{"compound": "monoclinic C₄H₉PO₄S", "space_group": "Pc, monoclinic", "system": "uniaxial strain ε = +3% along [001]", "method": "r²SCAN+D3(BJ)", "unit cell dimension a [Å]": 7.122, "lattice constant b [Å]": 5.019, "c [Å]": 13.44, "ρ_calc [g/cm³]": 1.501, "average distance from each atom to its closest neighbor [Å]": 1.246, "minimum first-shell distance around S [Å]": 1.799}
{"compound": "Ta3Ag2", "space_group": "I4/mmm", "system": "on the lattice of Ta3Cu2", "method": "vdW-DF3-opt1", "D(E) averaged from about 0.2 eV below to about 0.2 eV above EF [states/eV per atom]": 0.538}
{"compound": "orthorhombic Sc₃YSb₃Te", "space_group": "Amm2, orthorhombic", "method": "DFT-r2SCAN", "unit cell dimension a [Å]": 4.221, "lattice constant b [Å]": 11.96, "c [Å]": 8.445, "ρ_calc [g/cm³]": 5.585, "average distance from each atom to its closest neighbor [Å]": 2.937}
{"compound": "monoclinic W₂Al₂O₇", "space_group": "C2/m, monoclinic", "method": "DFT-r2SCAN", "D(E) averaged from about 0.4 eV below to about 0.4 eV above EF [states/eV per atom]": 0.248}